Task: estimate the r2SCAN result for copper (Cu) (Fm3̄m, cubic) (in uniaxial strain normal to (110), lateral lattice held).
Answer: length of the most stretched Cu–Cu bond at 0% tensile strain 2.527 angstrom, length of the most stretched Cu–Cu bond at 1.2% tensile strain 2.557 angstrom, length of the most stretched Cu–Cu bond at 3% tensile strain 2.603 angstrom, length of the most stretched Cu–Cu bond at 6% tensile strain 2.678 angstrom, length of the most stretched Cu–Cu bond at 9% tensile strain 2.754 angstrom and length of the most stretched Cu–Cu bond at 12% tensile strain 2.830 angstrom